{"formula": "ZrAg4F10", "sg": "I4/m", "xc": "DFT (r2SCAN)", "compression modulus [GPa]": 87}
{"formula": "InScS2", "sg": "P63/mmc", "xc": "hybrid DFT (HSE06)", "computed minimum direct band gap [eV]": 2.22, "computed E_g (with SOC) [eV]": 0.90}
{"formula": "G-phase Ni16Nb6Si7", "xc": "DFT (r2SCAN)", "enthalpy of formation [eV per atom]": -0.62}
{"formula": "Mn2CaSrO6", "sg": "I-42m", "xc": "DFT (r2SCAN)", "mean local plus induced spin moment per Mn atom [Bohr magnetons]": 2.91}
{"formula": "Mo7Ti", "sg": "P4/mmm", "xc": "DFT (r2SCAN)", "C_abs/V of a small sphere in water (400–700 nm) [μm²/μm³]": 9.9, "C_abs/V of a small sphere in water (700–1350 nm) [μm²/μm³]": 3.6}
{"formula": "Ga12Mo", "sg": "Im-3m", "xc": "DFT (r2SCAN)", "rigidity modulus [GPa]": 58.3, "Young's modulus of elasticity [GPa]": 142, "Poisson coefficient": 0.22, "density [g/cc]": 6.73, "bulk modulus of elasticity [GPa]": 84.7, "universal elastic anisotropy (A_U)": 0.02}
{"formula": "Chevrel-phase Mo6CuSe8", "xc": "DFT (r2SCAN)", "enthalpy of formation [eV per atom]": -0.54}
{"formula": "AcBiNa2F8", "sg": "Pmmm", "xc": "DFT (r2SCAN)", "V_zz(Na) [×10²¹ V/m²]": 0.057, "sodium electric field gradient (EFG) asymmetry parameter": 0.20, "absolute value of the nuclear quadrupole coupling constant of sodium [MHz]": 0.143, "highest Na NQR frequency [MHz]": 0.072, "V_zz(Bi) [×10²¹ V/m²]": -5.73, "bismuth electric field gradient (EFG) asymmetry parameter": 0.51}
{"formula": "PuSc2Rb3S6", "sg": "C2/m", "xc": "r²SCAN+rVV10 shifted to the HSE06 gap", "long-wavelength limit of the optical refractive index n_∞": 2.18, "high-frequency dielectric constant": 4.74, "refractive index n (λ = 589 nm)": 2.29, "long-wavelength birefringence": 0.162, "Δn(589 nm)": 0.225, "threshold energy for direct absorption of 1 per micrometer [eV]": 2.65}
{"formula": "BaGaB4O8(OH)·H2O", "sg": "C2/c", "xc": "r²SCAN shifted to the HSE06 gap", "threshold energy for direct absorption of 1 per micrometer [eV]": 7.44, "computed absorption onset relative to the band gap [eV]": 0.41, "threshold energy for direct absorption of 10 per micrometer [eV]": 8.28, "direct absorption coefficient at 589 nm [per μm]": 0.00, "maximum theoretical PV efficiency for a 0.5-micrometer-thick absorber (direct absorption only) [%]": 0.0}
{"formula": "V6O11F", "sg": "P1", "xc": "r²SCAN+U", "enthalpy of formation [eV per atom]": -2.53}
{"formula": "Cu4Sr2GeSb3", "sg": "P-4m2", "xc": "DFT (r2SCAN)", "reflection dip wavelength λ_dip [nm]": 580, "reflectance at the dip minimum [%]": 34}
{"formula": "Ag2SbS3", "sg": "Imm2", "xc": "r²SCAN+rVV10", "closest Sb–S contact distance [Å]": 2.41, "closest Ag–S contact distance [Å]": 2.54}
{"formula": "Ag3TeS", "sg": "R-3", "xc": "DFT (r2SCAN)", "interband contribution to ε_2 at 3 eV": 10, "interband contribution to ε_2 at 5 eV": 7.6}
{"formula": "AlIrRhTa", "sg": "I-4m2", "xc": "DFT (r2SCAN)", "reflection dip wavelength λ_dip [nm]": 570, "reflectance at the dip minimum [%]": 49}
{"formula": "Mn6CrGe6", "sg": "P6/mmm", "xc": "DFT (r2SCAN)", "colour parameter L*": 77, "CIELAB a*": 0.00, "CIE b*": 3, "CIELAB chroma C*": 3}
{"formula": "InScMnTe3", "sg": "P21/m", "xc": "r²SCAN+rVV10", "closest Mn–Te contact distance [Å]": 2.68, "closest Sc–Te contact distance [Å]": 2.88, "closest In–Te contact distance [Å]": 3.28}
{"formula": "Cu3YO4", "sg": "Pm-3n", "xc": "r²SCAN+U", "plasma frequency [eV]": 1.99, "rms band velocity at the Fermi level [×10⁵ m/s]": 2.68, "ρ_0λ product [×10⁻¹⁶ Ω m²]": 36.1, "spin polarization of the current [%]": -100}
{"formula": "MnSnF4", "sg": "C2/c", "xc": "r²SCAN+U shifted to the HSE06 gap", "threshold energy for direct absorption of 1 per micrometer [eV]": 4.90, "computed absorption onset relative to the band gap [eV]": 0.85, "threshold energy for direct absorption of 10 per micrometer [eV]": 5.14, "direct absorption coefficient at 589 nm [per μm]": 0.00, "maximum theoretical PV efficiency for a 0.5-micrometer-thick absorber (direct absorption only) [%]": 0.0}
{"formula": "MnAcO2S", "sg": "Cmcm", "xc": "DFT (r2SCAN)", "absolute value of the spin moment μ_S at the Mn site (SOC included) [Bohr magnetons]": 3.08}
{"formula": "La2MnSnO6", "sg": "R-3", "xc": "r²SCAN+U shifted to the HSE06 gap", "ordinary index n_o at 589 nm (E ⊥ c)": 2.14, "refractive index along the c axis at 589 nm": 2.06}
{"formula": "TaRuSr2O6", "sg": "Fm-3m", "xc": "DFT (r2SCAN)", "reflectivity (450 nm) [%]": 29, "reflectivity (550 nm) [%]": 18, "reflectivity (633 nm) [%]": 15, "reflectivity (650 nm) [%]": 15}
{"formula": "Ni9Se8", "sg": "Fm-3m", "xc": "DFT (r2SCAN)", "remark": "metallic, and in good metals electrons carry most of the heat", "bulk/shear modulus ratio": 2.37, "longitudinal wave velocity [km/s]": 4.58, "S-wave velocity V_S [km/s]": 2.38, "mean sound speed [km/s]": 2.67, "Debye temperature [K]": 309, "minimum lattice thermal conductivity [W/m-K]": 0.79}
{"formula": "IrNi2Ba", "sg": "R-3m", "xc": "DFT (r2SCAN)", "interband contribution to ε_2 at 0.5 eV": 27, "interband contribution to ε_2 at 0.75 eV": 27, "interband contribution to ε_2 at 1 eV": 25, "interband contribution to ε_2 at 1.25 eV": 32, "interband contribution to ε_2 at 1.5 eV": 34, "interband contribution to ε_2 at 2 eV": 18}